First-principles data

[DFT-PBEsol] a single Rh adatom on Rh(111) with Mg in a quarter of its top layer (remark: the added element's arrangement is assumed): d_min(adatom–Rh) at the lowest-energy adsorption site = 2.47 angstrom, height h at the preferred adsorption site, above the top atom of the clean surface = 1.55 angstrom, atoms-in-molecules (AIM) charge at the lowest-energy site = -0.18 e, abs(μ_spin) on the adatom (Hirshfeld, lowest site) = 0.00 Bohr magnetons
[r²SCAN+rVV10] single Cu adatom on a pseudomorphic Rh bilayer on Cu(111) (remark: the adatom is partly embedded, or the surface buckles under it; probably depends on the cell's size; the slab's magnetism may be an artefact; the added element's arrangement is assumed): d_min(adatom–Rh) at the lowest-energy adsorption site = 2.50 angstrom, height h at the preferred adsorption site, above the top atom of the clean surface = 1.56 angstrom, atoms-in-molecules (AIM) charge at the lowest-energy site = 0.21 e, abs(μ_spin) on the adatom (Hirshfeld, lowest site) = 0.02 Bohr magnetons
[r²SCAN+rVV10] single Rh adatom on 1 ML pseudomorphic Rh/Ir(111) (remark: functionals disagree on its spin; the added element's arrangement is assumed): nearest-neighbour distance to Rh at the saddle point for the most facile hop = 2.41 angstrom, height above the topmost atom of the clean surface at the saddle point of the lowest-barrier hop = 1.94 angstrom, net atomic charge from Bader analysis at the saddle of the easiest hop = 0.03 e, abs(μ_spin) on the adatom (Hirshfeld, easiest-hop saddle) = 1.28 Bohr magnetons